| crystal | symmetry | method | DOS within ~0.2 eV of EF [states/eV per atom] |
|---|---|---|---|
| TiTaNbC3 (titanium tantalum niobium carbide) | P3m1 | TPSS | 0.325 |